formula, space group, method, reflectance at 589 nm [%], refractive index at 589 nm, extinction coefficient at 589 nm, refractive index at 193 nm, extinction coefficient at 193 nm
tetragonal PtNiSi, "P4/nmm, #129", r2SCAN, 50.76, 3.294, 2.885, 1.884, 1.951